| formula | symmetry | case | theory | remark | work function [eV] |
|---|---|---|---|---|---|
| WTiO₄ | P2₁2₁2, orthorhombic | (100) facet, film thickness 11.6 Å | DFT (PBEsol) | - | 5.11 |
| Na₂Nb₂Se₃S | P3m1, trigonal | (11-20) facet, film thickness 3.5 Å | DFT (PBEsol) | - | 3.76 |
| W₅Ir₄Ni | P4/mmm, tetragonal | (110) facet, film thickness 3.9 Å | HSE06 hybrid DFT | - | 4.55 |
| ZnIn₂S₄ (indium zinc sulfide) | R3m, rhombohedral | nanosheet, 1-layer-thick film | v2-sregTM | doubtful | 4.14 |
| SrRuSi₂ | - | (010)-oriented film, roughly 8 angstroms thick, using the ordered phase's crystallographic axes, outermost ruthenium atoms replaced by cobalt | HSE06 hybrid DFT | - | 3.22 |
| YPtP | P-6m2, hexagonal | (11-20) facet, film thickness 8.2 Å | v2-sregTM | - | 3.96 |
| Ca₂AlF₈ | C2/m, monoclinic | (100) facet, film thickness 13.1 Å | r2SCAN+D3(BJ)-ATM | - | 7.84 |
| LaYAl₂ | P4/mmm, tetragonal | (110) facet, film thickness 20.6 Å | HSE06 hybrid DFT | - | 3.04 |
| Ca2MgCu4 | I4/mcm | (101) surface, 15.0 Å film | DFT (PBEsol) | - | 3.46 |
| HfAgZn | P4/nmm | (100) surface, 7.8 Å film | DFT (PBEsol) | - | 3.93 |
| CoAuSn4 | - | (10-10) film, about 8 Å thick ({211} on the underlying cubic axes), with Bi for the outermost Sn | r2SCAN meta-GGA | doubtful: a label or description may not fit the structure that was computed | 4.28 |
| HfTi₂Ga₂ | P4/mbm, tetragonal | (100) facet, film thickness 7.2 Å | WC | - | 3.98 |
| TiTa₂W₈ | - | (001)-oriented film, slab thickness of about 14 Å, surface indexed in the ordered cell | v2-sregTM | - | 4.07 |
| VWFe₂ | P4/mmm, tetragonal | (110) facet, film thickness 3.9 Å | PBEsol+SOC | doubtful | 4.30 |
| Sc₃Ag₂Ga₄ | C2/m, monoclinic | (110) facet, film thickness 11.8 Å | HSE06 hybrid DFT | - | 3.61 |
| Cs₂TcBr₆ | Fm-3m, cubic | (110) facet, film thickness 14.8 Å | r2SCAN+SOC | - | 5.54 |
| CuZn₃Ga | Cmcm, orthorhombic | (100) facet, film thickness 4.3 Å | DFT (PBEsol) | - | 4.54 |
| MgAu2Sn | Fm-3m | (110) surface, 9.5 Å film | r2SCAN meta-GGA | - | 4.33 |
| MgAgBi | F-43m, cubic | (110) facet, film thickness 21.1 Å | DFT-LDA | - | 4.30 |
| La₂AgSi₃ | P-6m2, hexagonal | (11-20) facet, film thickness 8.4 Å | r2SCAN+SOC | - | 3.59 |
| In₃Ga₂Te₅ | C2/m, monoclinic | (010) facet, film thickness 8.5 Å | HSE06 hybrid DFT | - | 4.63 |
| Hf2RhZn | P4/mmm | (110) surface, 7.0 Å film | r2SCAN meta-GGA | - | 4.21 |
| MnAsS₄ | - | neutral vacancy on the Mn sublattice (VMn) in a sheet, 36-atom host supercell | r2SCAN meta-GGA | - | 6.14 |
| TiNbMnRu | F-43m, cubic | (110) facet, film thickness 4.3 Å | DFT (PBEsol) | - | 4.42 |
| TaSSe | - | sheet | r2SCAN meta-GGA | doubtful | 5.84 |
| IrCo | P-6m2, hexagonal | (11-20) facet, film thickness 6.6 Å | HISS | doubtful | 4.55 |
| Ge4SSe2Te | - | Sb substituting for Se (site 1 of 2) in a sheet, 1 in 8 | DFT (PBEsol) | doubtful | 4.31 |
| Pd₆CuAl₂ | Fmmm, orthorhombic | (001) facet, film thickness 6.1 Å | DFT-LDA | - | 5.14 |
| KVSe₂ | P6₃/mmc, hexagonal | (11-20) facet, film thickness 3.5 Å | PBEsol+SOC | doubtful: the cells may differ in a second way, such as a distortion that only some of them made, so their differences needn't come from the stated change | 3.51 |
| HfCoSi | Pnma, orthorhombic | (010) facet, film thickness 7.6 Å | DFT-LDA | - | 4.62 |
| orthorhombic CaVO3 | Pnma | (100) surface, 8.0 Å film | r2SCAN meta-GGA | - | 4.08 |
| CrRh | Cmmm, orthorhombic | (100) facet, film thickness 8.6 Å | HSE06 hybrid DFT | - | 4.74 |